LDA on r2SCAN+rVV10 geometries gives a wurtzite Al0.67Sc0.33N(0001) thin-film capacitor with its top and bottom W(110) electrodes shorted together (8 cation planes thick, ordered alloy with zigzag chains of the rarer cation, bcc W strained to fit the film, abrupt single-domain model, with 1/3 N added for each outermost cation at its top interface) (remark: not checked against measurements; such voltages were far off in lab checks, mostly with the wrong sign) a built-in voltage (top electron barrier minus bottom, at zero displacement field) of 0.17 V.
DD-PBE0 on HSE06 geometries predicts that the N interstitial next to a Ta-for-Hf substitution (N_i–Ta_Hf) in m-HfO2 (charge +1, spin 1/2, about C1 symmetry, nucleus: O with 4 Hf at 2.13 to 2.29 Å, 2.79 Å from the atom with the most spin) (remark: this charge is never the stable one) has an isotropic ¹⁷O hyperfine coupling a of -5.25 MHz, an axial ¹⁷O hyperfine coupling b (A∥ = a + 2b) of -2.12 MHz, a quadrupole coupling eQVzz/h of ¹⁷O of -0.81 MHz and a net spin on the atom (in its Voronoi cell) of 0.012 electrons.
HISS predicts that an N vacancy with added H and F near the interface of Si3N4 on the polar faces of GaN (1.2 Å into amorphous Si3N4 from interface 1 (Ga face, (0001), of GaN)) (remark: one site in one model; shallow levels aren't counted) has a stable charge with the Fermi level at the VBM of GaN of 3 e and a stable charge with the Fermi level at the CBM of GaN of 1 e.
PBEsol ΔSCF on r2SCAN+rVV10 geometries predicts that a B atom (in B2H6; bonded to 4 H) of reacted B2H6 (rearranged) on clean GaN(10-10) slab (adsorbate coverage of 1.01 per nm²) (remark: its lab check passed, but had no case like this; other products may be lower) has a core-level B 1s binding energy (from the vacuum level of the adsorbate-free surface, calibrated to one measured line) of 194.19 eV.
optB88-vdW//rev-vdW-DF2 gives Al(CH3)Cl* dissociation to Al(CH3)* + Cl* at the (111) surface of nickel (remark: the same calculation in rev-vdW-DF2 missed its lab check; the saddle is mainly another motion than the bond's breaking) an activation barrier from the adsorbed reactant of 0.10 eV.
r2SCAN on HSE06 geometries gives a N-for-O substitution (N_O) in ZrSiO4 in #141 (charge +2, spin 1/2, about C1 symmetry, nucleus: N with 1 O at 1.40 Å, 1 Si at 1.83 Å and 1 Zr at 2.21 Å, part of the defect and with the most spin) (remark: a lower, rearranged state exists) a quadrupole coupling eQVzz/h of ¹⁴N of -6.47 MHz and a net spin on the atom (in its Voronoi cell) of 0.777 electrons.
PBEsol on r2SCAN geometries predicts that Ge on N's site in MoN in Pnma (remark: not checked against measurements; the perfect host can distort, which makes this less sure) has a solution energy (against bulk Ge and N2) of 5.12 eV.
transition-state theory on RPBE with PBEsol's prefactor gives a lone Ir adatom on stepped Pd(111) at the B step (triangular microfacet) (remark: the same calculation in r2SCAN+rVV10 missed its lab check on barriers; the adatom is metastable, as it's lower once it enters or rearranges the surface; the slab's magnetism may be an artefact; only a scale, as the barrier is under 3 kT) a rate per path of hopping on the terrace (25 °C) of 1.6e+11 s⁻¹, a rate per path of hopping on the terrace (100 °C) of 2.8e+11 s⁻¹, a rate per path of hopping on the terrace (250 °C) of 4.9e+11 s⁻¹ and a rate per path of hopping on the terrace (400 °C) of 6.9e+11 s⁻¹.
HISS predicts that the H interstitial next to a W-for-Hf substitution (H_i–W_Hf) in ZrHfO4 in #7 (total magnetic moment 1 μB for q = -2 and 0 μB for q = -3, metastable configuration at q = -3) (remark: such values missed their lab check) has a vertical photoionization energy (electron release from charge -3) of 1.28 eV.
harmonic transition-state theory on optB88-vdW//rev-vdW-DF2 gives the reaction SiFN(CH3)2* → SiN(CH3)2* + F* on Mo/Si-terminated tetragonal MoSi2(110) (remark: the same calculation in rev-vdW-DF2 missed its lab check on barriers) a log10 of the forward rate constant in s⁻¹ (200 °C) of 4.5, a log10 of the forward rate constant in s⁻¹ (300 °C) of 5.9, a log10 of the forward rate constant in s⁻¹ (400 °C) of 6.9 and a log10 of the backward rate constant in s⁻¹ (300 °C, per site at unit coverages) of 10.1.
r²SCAN gives a Ga atom (bonded to 6 O; 3.94 Å from the defect) at interstitial H (charge +1; as a hydroxyl; nearest metals Ga at 2.6 Å, Ga at 2.6 Å, Ga at 2.7 Å, Ga at 3.1 Å and In at 3.3 Å) in amorphous In-Ga oxide (In:Ga = 1:2) (remark: such values missed their lab check; a learned potential made the glass; includes a lasting rearrangement of the glass) a quadrupole coupling C_Q of ⁷¹Ga of 8.5 MHz and a field-gradient asymmetry η of 0.52.
PBEsol predicts that the band of the umbrella of CH3 bonded to N (4 modes per cell) at the reacting site after the step Hf(NEtMe)4 → Hf(NEtMe)3* + NEtMe* on bare Ge(100), with buckled dimers (p(2×2)) (1.3 nm² cell) (remark: not checked against measurements; another conformer than in r2SCAN+rVV10; the product may have lower forms) has an infrared intensity (per cell, field normal to the surface) of 6.2 km/mol.